Computed values

Ba<sub>5</sub>Si<sub>2</sub>N<sub>6</sub> in P2<sub>1</sub>2<sub>1</sub>2<sub>1</sub>
functional: hybrid DFT (HSE06)
calculated band gap: 2.47 eV

cubic Cu₇HoLa₈O₂₄ in Pm3̄m, no. 221
functional: r2SCAN+U
ΔH<sub>f</sub>: -2.39 eV/atom